Simulation summary

rev-vdW-DF2 run on the transition state for diffusion of F into the Cu(111) surface, the most weakly bound atom of an adsorbed layer of 5.9 F atoms/nm² (3 per cell), with the others left on the surface, between its most stable site up to 2.15 Å deep and that 2.15 to 4.3 Å deep (remark: the saddle leads to a state with a displaced host atom) finished: maximum host-atom displacement induced by all F atoms in the cell = 1.30 Å, total strain energy of the substrate in the simulation cell, arising from all its F atoms = 2.35 eV
rev-vdW-DF2 run on transition state of boron in-diffusion at the Al–Co-terminated CoAl(110) surface, between the most stable adsorbed and absorbed (≤ 2.15 Å deep) states of B, at 1.5 atoms/nm² finished: maximum host-atom displacement = 0.78 Å, host strain energy E_strain = 1.70 eV